First-principles data

ordered Cd0.5Hg0.5Se0.25Te0.75 (No. 160) by DFT-PBEsol -> volume 32.8 Å³/atom
ordered TaSi0.75Ge0.25S (No. 121) by r2SCAN+rVV10 -> volume 15.5 Å³/atom
Ta3NbPd8 (C2/m) by PET-OMat-S (machine-learned potential) -> volume 15.9 Å³/atom
ordered CdS0.5Te0.5 (No. 156) by DFT-PBEsol -> volume 29.3 Å³/atom
ZrPtS3Se (No. 8) by rev-vdW-DF2 -> volume 21.3 Å³/atom
CdIn2SiO6 (No. 146), +2.25% biaxial strain in the (0001) plane by DFT-r2SCAN -> volume 11.7 Å³/atom
VMo4 (No. 166) by PET-OMAD-S (machine-learned potential) -> volume 14.8 Å³/atom
Hf2V3Rh (No. 166) by SevenNet-l3i5 (machine-learned potential) -> volume 16.2 Å³/atom